Calculated properties

* Li2Mo3F20 (space group P-3): r2SCAN+U+rVV10 magnetization M 0.00 Bohr magnetons per atom
* Ag2Nb2VO7F3 (space group P21): r2SCAN meta-GGA compression modulus 49 GPa
* indium thiobromide (InSBr) (space group R3m): HSE06+D3 V/N 28.3 Å³/atom
* K$_2$ThRu$_4$Si$_2$P$_2$(001) (space group I4/mmm): r2SCAN+rVV10 γ$_{surf}$ 0.18 J m⁻²
* Sr2BeSb2 (space group P42/mcm): HSE06 hybrid DFT calculated smallest direct gap 0.44 eV
* gallium antimonate (GaSbO$_4$) (space group P2$_1$2$_1$2): r2SCAN+rVV10 V/N 10.5 Å³/atom
* AgCuGaAlS$_4$ (space group P222$_1$), phosphorus replacing sulfur: the study of a defect (r2SCAN+rVV10, against HSE06's band edges) E$_{form}$ (mid-gap Fermi level, growth conditions favoring the defect) 0.77 eV
* Ca2PI (space group R-3m), (10-17) surface: r2SCAN meta-GGA γ$_{surf}$ 0.45 J m⁻²
* Sr$_3$Nb$_4$Zn$_{10}$ (space group P$\bar{6}$m2): r2SCAN+rVV10 (remark: the magnetic order is undecided) magnetization M 0.03 Bohr magnetons per atom
* Mn2Fe2Rh5Hg3 (space group I-4m2): r2SCAN meta-GGA Wulff-shape surface energy Σγ_hkl A$_{hkl}$/ΣA_hkl 0.75 J m⁻², Wulff area fraction of the main facet family 67 %, Wulff shape flatness 3.92, elongation of the equilibrium crystal shape 1, sphericity of the equilibrium crystal shape 0.68, formation energy at a particle size of 5 nm -0.082 eV per atom
* HfTaCo$_3$Ga (space group P6$_3$mc), spin-paired calculation: r2SCAN meta-GGA V/N 13.3 Å³/atom
* Ba$_3$LaSb$_2$ (space group Immm): r2SCAN+rVV10 density ρ 5.44 g cm⁻³, ΔE vs. competing phases 67 meV/atom, cohesive energy E$_c$ 3.79 eV per atom, density of states at the Fermi energy 0.30 per eV per atom
* TiMnFeCo(331) (space group F$\bar{4}$3m): r2SCAN meta-GGA γ$_{surf}$ 2.31 J m⁻²
* NaCuHgHfO$_4$ (space group Pbcm), nickel replacing copper: the study of a defect (r2SCAN, against HSE06's band edges) E$_{form}$ (mid-gap Fermi level, growth conditions favoring the defect) 1.32 eV
* Ba2GdO3I (space group P4/nmm): r2SCAN+rVV10 E$_{form}$ -3.05 eV per atom
* Bi$_2$TeS$_2$ (space group R3m): HSE06 hybrid DFT calculated energy band gap 1.15 eV